{"compound": "C28H12F4N4O2S2", "space_group": "P-1", "method": "r²SCAN+rVV10", "electron density of states mass [m_e]": 5.0, "effective density of conduction states at 300 K [per cm³]": 2.8e+20, "distance to the next conduction band [eV]": 2.35, "hole mass [m_e]": 4.4, "hole density of states mass [m_e]": 4.0, "effective density of valence states at 300 K [per cm³]": 2e+20}
{"compound": "Br1 F2 K1 O2", "space_group": "Cmcm", "method": "r²SCAN", "electron density of states mass [m_e]": 20, "effective density of conduction states at 300 K [per cm³]": 2.3e+21, "distance to the next conduction band [eV]": 0.00, "hole mass [m_e]": 5.0, "hole density of states mass [m_e]": 10, "effective density of valence states at 300 K [per cm³]": 8.1e+20}
{"compound": "Ag1 Cl6 Rb1 Sc1", "space_group": "C2", "method": "r²SCAN+rVV10", "electron density of states mass [m_e]": 3.9, "effective density of conduction states at 300 K [per cm³]": 1.9e+20, "distance to the next conduction band of its spin [eV]": 3.07, "distance to the conduction bottom of the other spin [eV]": 3.16, "hole mass [m_e]": 6.1, "hole density of states mass [m_e]": 5.1}
{"compound": "Ce1 H2 I4 Pu1", "space_group": "P-6m2", "method": "r²SCAN+rVV10", "electron density of states mass [m_e]": 6.3, "effective density of conduction states at 300 K [per cm³]": 3.9e+20, "distance to the next conduction band of its spin [eV]": 0.11, "hole density of states mass [m_e]": 14, "effective density of valence states at 300 K [per cm³]": 1.3e+21, "distance to the next valence band of its spin [eV]": 0.39}
{"compound": "Cu2 Mn1 S4 Zr1", "space_group": "I-42m", "method": "r²SCAN", "electron density of states mass [m_e]": 1.7, "effective density of conduction states at 300 K [per cm³]": 5.6e+19, "distance to the next conduction band of its spin [eV]": 0.02, "hole mass [m_e]": 2.6, "hole density of states mass [m_e]": 4.1, "effective density of valence states at 300 K [per cm³]": 2.1e+20}
{"compound": "Cr1 Li4 O12 W3", "space_group": "P1", "method": "r²SCAN+U", "electron density of states mass [m_e]": 3.9, "effective density of conduction states at 300 K [per cm³]": 2e+20, "distance to the next conduction band of its spin [eV]": 0.04, "hole mass [m_e]": 4.6, "hole density of states mass [m_e]": 5.4, "effective density of valence states at 300 K [per cm³]": 3.2e+20}
{"compound": "C13H12Cl2N4OS", "space_group": "P-1", "method": "r²SCAN+rVV10", "electron density of states mass [m_e]": 6.1, "effective density of conduction states at 300 K [per cm³]": 3.8e+20, "distance to the next conduction band [eV]": 0.01, "hole mass [m_e]": 14, "hole density of states mass [m_e]": 10, "effective density of valence states at 300 K [per cm³]": 8.3e+20}
{"compound": "HgBr", "space_group": "I4/mmm", "method": "r²SCAN+rVV10", "electron density of states mass [m_e]": 0.78, "effective density of conduction states at 300 K [per cm³]": 1.7e+19, "distance to the next conduction band [eV]": 4.10, "hole mass [m_e]": 0.87, "hole density of states mass [m_e]": 3.8, "effective density of valence states at 300 K [per cm³]": 1.9e+20}
{"compound": "Cs1 F8 Hg1 Pd2", "space_group": "P-1", "method": "r²SCAN", "electron density of states mass [m_e]": 14, "effective density of conduction states at 300 K [per cm³]": 1.2e+21, "distance to the next conduction band of its spin [eV]": 1.51, "distance to the conduction bottom of the other spin [eV]": 1.37, "hole mass [m_e]": 16, "hole density of states mass [m_e]": 6.6}
{"compound": "Ba1 Ce1 O8 P2", "space_group": "C2/c", "method": "r²SCAN", "electron density of states mass [m_e]": 38, "effective density of conduction states at 300 K [per cm³]": 5.8e+21, "distance to the next conduction band [eV]": 0.00, "hole mass [m_e]": 3.5, "hole density of states mass [m_e]": 4.8, "effective density of valence states at 300 K [per cm³]": 2.6e+20}
{"compound": "Ca1 Cl6 Cs2 Tl2", "space_group": "C2/m", "method": "r²SCAN+rVV10", "electron density of states mass [m_e]": 1.5, "effective density of conduction states at 300 K [per cm³]": 4.6e+19, "distance to the next conduction band [eV]": 0.55, "hole mass [m_e]": 2.4, "hole density of states mass [m_e]": 4.9, "effective density of valence states at 300 K [per cm³]": 2.7e+20}
{"compound": "Li4 S4 Zr1", "space_group": "C2/m", "method": "r²SCAN", "electron density of states mass [m_e]": 2.6, "effective density of conduction states at 300 K [per cm³]": 1.1e+20, "distance to the next conduction band [eV]": 1.38, "hole mass [m_e]": 0.69, "hole density of states mass [m_e]": 1.1, "effective density of valence states at 300 K [per cm³]": 2.8e+19}